Calculated properties

Crystal  Symmetry  Case  Functional  First-shell Se bond distance (max.) [angstrom]  out-of-plane strain normal to (001) [%]
MgCdSeS  Pmm2  -0.75% biaxial strain in the (001) plane  DFT-HSE06  2.801  0.561